DFT results

rhombohedral Ti₂PdCu₂Zn₂ (R3̄m, No. 166) / r2SCAN / mean Bader effective charge Q_B of Ti 1.22 e / mean Bader effective charge Q_B of Pd -0.95 e / mean Bader effective charge Q_B of Cu -0.62 e / mean Bader effective charge Q_B of Zn -0.12 e
orthorhombic V₁₂Fe₃Ni (Pmmm, No. 47) / r2SCAN / mean Bader effective charge Q_B of V 0.49 e / mean Bader effective charge Q_B of Fe -1.47 e / mean Bader effective charge Q_B of Ni -1.54 e
monoclinic V₃(PO₄)₄ (P2₁/c, No. 14) / r²SCAN+U / mean Bader effective charge Q_B of V 2.33 e / mean Bader effective charge Q_B of P 3.91 e / mean Bader effective charge Q_B of O -1.41 e
orthorhombic ScFeIn₂ (Cmcm, No. 63) / r2SCAN / mean Bader effective charge Q_B of Sc 1.48 e / mean Bader effective charge Q_B of Fe -0.55 e / mean Bader effective charge Q_B of In -0.47 e
monoclinic Rb₃AgU₂Se₆ (C2/m, No. 12) / r²SCAN+rVV10 / mean Bader effective charge Q_B of Rb 0.79 e / mean Bader effective charge Q_B of Ag 0.43 e / mean Bader effective charge Q_B of U 1.98 e / mean Bader effective charge Q_B of Se -1.12 e
LaYPd4Sn2 (R-3m) / r2SCAN / mean Bader effective charge Q_B of La 1.58 e / mean Bader effective charge Q_B of Y 1.74 e / mean Bader effective charge Q_B of Pd -0.87 e / mean Bader effective charge Q_B of Sn 0.09 e
Y5MgIn3 (P63/mcm) / r2SCAN / mean Bader effective charge Q_B of Y 1.34 e / mean Bader effective charge Q_B of Mg 0.14 e / mean Bader effective charge Q_B of In -2.27 e
C32H24N2O2 (P-1) / r²SCAN+rVV10 / mean Bader effective charge Q_B of C 0.11 e / mean Bader effective charge Q_B of H 0.05 e / mean Bader effective charge Q_B of O -1.15 e / mean Bader effective charge Q_B of N -1.28 e
rhombohedral Ba₂Pd₃Au (R3̄m, No. 166) / r2SCAN / mean Bader effective charge Q_B of Ba 1.18 e / mean Bader effective charge Q_B of Pd -0.55 e / mean Bader effective charge Q_B of Au -0.71 e
monoclinic Y₃BiO₃ (C2/m, No. 12) / r2SCAN / mean Bader effective charge Q_B of Y 2.06 e / mean Bader effective charge Q_B of Bi -1.73 e / mean Bader effective charge Q_B of O -1.49 e
hexagonal TaNi₆Al (P6₃/mmc, No. 194) / r2SCAN / mean Bader effective charge Q_B of Ta 1.32 e / mean Bader effective charge Q_B of Ni -0.56 e / mean Bader effective charge Q_B of Al 2.06 e
orthorhombic La₁₂Cu₅In (Immm, No. 71) / r2SCAN / mean Bader effective charge Q_B of La 0.75 e / mean Bader effective charge Q_B of Cu -1.43 e / mean Bader effective charge Q_B of In -1.89 e